Q: What does LDA give for the (110) face of Ir3Se2Te4 in C2/m (15.4 Å thick layer)?
A: The work function is 5.08 eV.

Task: estimate the r2SCAN result for an atomically thin sheet of Mo2SSeTe2 in C2/m (1 layer thick).
Answer: calculated energy band gap 1.41 eV

Q: What does PET-OMAD-S (machine-learned potential) give for a substitutional K impurity at the Ba site (14-fold site) in Bi3Ba5 in P6_3/mcm (1 out of 20)?
A: The ΔE_sub is 0.14 eV.

Task: estimate the rVV10 result for a sheet of Bi2O2BrI in P4mm (1 layer).
Answer: cleaving energy 0.36 J/m²

Q: What does r2SCAN give for a neutral Y vacancy (site 2 of 2) in Y6SiTe3S2 in C2/m (36-atom supercell)?
A: The DOS near EF (about ±0.4 eV) is 0.353 states/eV per atom.

Task: estimate the WC result for KRhSe2 in R3m.
Answer: calculated Eg^dir 0.897 eV

When In0.8Ga0.2As (alloy, F-43m) is measured, the band gap is 0.51 eV (film, 300 K, direct, epitaxial single crystal on (100) GaAs, n = 1e17 to 1e18 cm-3, electroreflectance).
Task: estimate the HISS result for the (100) face of ordered In0.8Ga0.2As in I-4 (19.0 Å thick layer).
Answer: calculated energy band gap 1.46 eV

Task: estimate the r2SCAN result for the (0001) face of Al2YbGe2 in P-3m1 (20.2 Å thick layer).
Answer: avg. NN distance rNN 2.596 Å and minimum distance between any two atoms 2.442 Å